Simulation summary

GaN, boron–manganese defect pair (B$_\text{Ga}$–Mn$_\text{Ga}$), charge +2, spin 1, about Cs symmetry, nucleus: Mn with 4 N at 1.69 to 1.85 Å, part of the defect and with the most spin by r2SCAN on HSE06 geometries (remark: not checked against measurements) => ⁵⁵Mn quadrupole coupling constant C$_{Q}$ 18.7 MHz